Calculated properties

Ag₂TeS in Cmc2₁, (100) surface plane, 8.9 Å slab by SG4 => E_vac − E_VBM 4.8 eV
AuGaTe₂ in Ibam, free-standing 2D crystal, 2L by SCAN => E_vac − E_VBM 5.2 eV
K₂TlBr₃ in Immm, (010) surface plane, 16.3 Å slab by LDA => E_vac − E_VBM 5.8 eV
CaMgCu₂P₂ in P3̄m1, (112̄0) surface plane, 5.9 Å slab by HSE06 => E_vac − E_VBM 4.2 eV
CsTlO₂ in R3̄m, (112̄0) surface plane, 7.1 Å slab by r²SCAN => E_vac − E_VBM 4.3 eV
KZnP in P6₃/mmc, (112̄0) surface plane, 6.1 Å slab by PBEsol+D3(BJ) => E_vac − E_VBM 3.7 eV
Na₂InGaSe₄ in I4̄, (100) surface plane, 6.7 Å slab by HSEsol => E_vac − E_VBM 5.9 eV
NiAs-type magnesium selenide, (112̄0) surface plane, 11.5 Å slab by HSE06 => E_vac − E_VBM 6.4 eV
In₂PAs in Pmn2₁, (010) surface plane, 17.0 Å slab by HSE06 => E_vac − E_VBM 5.3 eV
strontium trisulfide in P4̄2₁m, (100) surface plane, 16.6 Å slab by HSE06 => E_vac − E_VBM 5.9 eV
WMo₂Se₃Te₃ in Cm, free-standing 2D crystal, 1-layer slab by HSE06+D3 (remark: doubtful) => E_vac − E_VBM 5.2 eV
Ta₂WMoO₁₁ in R3m, free-standing 2D crystal, 2L by r2SCAN+rVV10 (remark: doubtful) => E_vac − E_VBM 9.3 eV